Calculated properties

Task: estimate the DFT-LDA result for the (100) face of CuAuSn (I4/mmm, no. 139) (6.1-Å-thick slab) (remark: doubtful).
Answer: density of states N(E) averaged over approximately E_F ± 0.2 eV 0.357 states/eV per atom